hexagonal NbB2 by PET-OMAD-S (machine-learned potential) => C44 219.6 GPa, Voigt-Reuss-Hill Poisson ratio ν_VRH 0.207, polycrystalline longitudinal sound velocity 8.462 km/s, transverse sound velocity v_t of the polycrystalline aggregate 5.144 km/s, θ_D^el 810.2 K [observed: Debye temperature = 701 K]
AlY2Sc in P4/mmm by PET-MAD-S 1.6 (machine-learned potential) (remark: doubtful: it relaxed to a cell whose proportions differ from the given one's by over 8%) => C44 52.61 GPa, Voigt-Reuss-Hill Poisson ratio ν_VRH 0.214, polycrystalline longitudinal sound velocity 5.034 km/s, transverse sound velocity v_t of the polycrystalline aggregate 3.035 km/s, θ_D^el 334.8 K
CaZr2Ru2 in I4/mmm by PET-OMat-S (machine-learned potential) => C44 22.88 GPa, Voigt-Reuss-Hill Poisson ratio ν_VRH 0.366, polycrystalline longitudinal sound velocity 4.639 km/s, transverse sound velocity v_t of the polycrystalline aggregate 2.133 km/s, θ_D^el 254.2 K
PtNi2Si4 in R-3m by MACE-MPA-0 (machine-learned potential) => C44 82.70 GPa, Voigt-Reuss-Hill Poisson ratio ν_VRH 0.338, polycrystalline longitudinal sound velocity 5.864 km/s, transverse sound velocity v_t of the polycrystalline aggregate 2.901 km/s, θ_D^el 403.0 K
CdHg4Se2Te3 in I-4m2 by PET-MAD-S 1.6 (machine-learned potential) => C44 16.04 GPa, Voigt-Reuss-Hill Poisson ratio ν_VRH 0.377, polycrystalline longitudinal sound velocity 2.766 km/s, transverse sound velocity v_t of the polycrystalline aggregate 1.230 km/s, θ_D^el 128.7 K
Ba4Mg in I4/m by PET-OMat-S (machine-learned potential) => C44 7.56 GPa, Voigt-Reuss-Hill Poisson ratio ν_VRH 0.240, polycrystalline longitudinal sound velocity 2.238 km/s, transverse sound velocity v_t of the polycrystalline aggregate 1.310 km/s, θ_D^el 113.5 K
Mo2Ag2Cu in I4mm by EAM (force field) (remark: doubtful: it relaxed to a cell whose proportions differ from the given one's by over 8%) => C44 60.11 GPa, Voigt-Reuss-Hill Poisson ratio ν_VRH 0.364, polycrystalline longitudinal sound velocity 4.238 km/s, transverse sound velocity v_t of the polycrystalline aggregate 1.960 km/s, θ_D^el 258.5 K
Ta2Mo in P-3m1 by SevenNet-l3i5 (machine-learned potential) => C44 40.47 GPa, Voigt-Reuss-Hill Poisson ratio ν_VRH 0.409, polycrystalline longitudinal sound velocity 4.355 km/s, transverse sound velocity v_t of the polycrystalline aggregate 1.712 km/s, θ_D^el 223.1 K
In7As2Sb5 in R3m by PET-OMAD-S+D3(BJ) (machine-learned potential) => C44 18.38 GPa, Voigt-Reuss-Hill Poisson ratio ν_VRH 0.311, calculated Vickers hardness (empirical relation) 3.159 GPa, polycrystalline longitudinal sound velocity 3.605 km/s, transverse sound velocity v_t of the polycrystalline aggregate 1.889 km/s, θ_D^el 198.9 K
HfPd2O6 in P-31m by MACE-MPA-0 (machine-learned potential) => C44 108.7 GPa, Voigt-Reuss-Hill Poisson ratio ν_VRH 0.323, polycrystalline longitudinal sound velocity 6.250 km/s, transverse sound velocity v_t of the polycrystalline aggregate 3.197 km/s, θ_D^el 471.5 K
Nb7Au in P4/mmm by MACE-MPA-0 (machine-learned potential) => C44 38.81 GPa, Voigt-Reuss-Hill Poisson ratio ν_VRH 0.383, polycrystalline longitudinal sound velocity 4.970 km/s, transverse sound velocity v_t of the polycrystalline aggregate 2.168 km/s, θ_D^el 277.5 K
ZrAuIn in P-6m2 by DFT (PBEsol) => C44 51.30 GPa, Voigt-Reuss-Hill Poisson ratio ν_VRH 0.301, polycrystalline longitudinal sound velocity 4.260 km/s, transverse sound velocity v_t of the polycrystalline aggregate 2.273 km/s, θ_D^el 279.5 K
NiCu3Al2 in P-3m1 by PET-OMat-S (machine-learned potential) => C44 51.00 GPa, Voigt-Reuss-Hill Poisson ratio ν_VRH 0.331, polycrystalline longitudinal sound velocity 5.444 km/s, transverse sound velocity v_t of the polycrystalline aggregate 2.738 km/s, θ_D^el 391.3 K
Li3ErBi2 in P-3m1 by PET-OMat-S (machine-learned potential) => C44 26.37 GPa, Voigt-Reuss-Hill Poisson ratio ν_VRH 0.232, polycrystalline longitudinal sound velocity 3.090 km/s, transverse sound velocity v_t of the polycrystalline aggregate 1.826 km/s, θ_D^el 212.8 K
AlYPd2 in P4/mmm by DFT (PBEsol) => C44 49.90 GPa, Drude ħω_p (rms average over x, y and z) 5.897 eV, ω_p (basal plane) 5.872 eV, free-carrier plasma energy in the c direction 5.946 eV, direction-averaged ρλ 9.714 10⁻¹⁶ Ω m², basal-plane ρλ 9.761 10⁻¹⁶ Ω m²
Ti2MoNi in P4/mmm by PET-OMat-S (machine-learned potential) => C44 24.72 GPa, Voigt-Reuss-Hill Poisson ratio ν_VRH 0.383, polycrystalline longitudinal sound velocity 5.461 km/s, transverse sound velocity v_t of the polycrystalline aggregate 2.378 km/s, θ_D^el 326.1 K
BaAuCuZn in R3m by SevenNet-l3i5 (machine-learned potential) => C44 7.81 GPa, Voigt-Reuss-Hill Poisson ratio ν_VRH 0.364, polycrystalline longitudinal sound velocity 2.954 km/s, transverse sound velocity v_t of the polycrystalline aggregate 1.364 km/s, θ_D^el 156.5 K
Mg4ZnO5 in I4/m by PET-MAD-S 1.6 (machine-learned potential) => C44 143.1 GPa, Voigt-Reuss-Hill Poisson ratio ν_VRH 0.201, polycrystalline longitudinal sound velocity 8.679 km/s, transverse sound velocity v_t of the polycrystalline aggregate 5.311 km/s, θ_D^el 828.6 K
La3Au3BiSbPH3 in R3 by SevenNet-0+D3(BJ) (machine-learned potential) => C44 24.87 GPa, highest zone-center phonon frequency of the computed cell 1186 cm^-1, formation energy referenced to the R3 phases of La3Au3Bi2SbH3 and La3Au3SbP2H3 -2.994 meV per atom, Voigt-Reuss-Hill Poisson ratio ν_VRH 0.400, polycrystalline longitudinal sound velocity 3.044 km/s, transverse sound velocity v_t of the polycrystalline aggregate 1.241 km/s
HgZn4SSe4 in R3m by MACE-MPA-0 (machine-learned potential) => C44 18.56 GPa, Voigt-Reuss-Hill Poisson ratio ν_VRH 0.318, polycrystalline longitudinal sound velocity 3.886 km/s, transverse sound velocity v_t of the polycrystalline aggregate 2.007 km/s, θ_D^el 230.9 K
RhSn2 in Fm-3m by DFT (PBEsol) => C44 32.26 GPa, Voigt-Reuss-Hill Poisson ratio ν_VRH 0.365, polycrystalline longitudinal sound velocity 4.241 km/s, transverse sound velocity v_t of the polycrystalline aggregate 1.957 km/s, θ_D^el 237.9 K
Y5B in R-3m by PET-OMat-S (machine-learned potential) => C44 14.48 GPa, Voigt-Reuss-Hill Poisson ratio ν_VRH 0.409, polycrystalline longitudinal sound velocity 3.081 km/s, transverse sound velocity v_t of the polycrystalline aggregate 1.210 km/s, θ_D^el 133.4 K
TaAs in I41md by PET-OMAD-S (machine-learned potential) => C44 90.97 GPa, highest zone-center phonon frequency of the computed cell 276.8 cm^-1, Voigt-Reuss-Hill Poisson ratio ν_VRH 0.282, polycrystalline longitudinal sound velocity 4.919 km/s, transverse sound velocity v_t of the polycrystalline aggregate 2.712 km/s, θ_D^el 349.4 K
CaCu2SiS4 in I-42m by SevenNet-0 (machine-learned potential) => C44 23.22 GPa, Voigt-Reuss-Hill Poisson ratio ν_VRH 0.385, polycrystalline longitudinal sound velocity 4.859 km/s, transverse sound velocity v_t of the polycrystalline aggregate 2.103 km/s, θ_D^el 261.6 K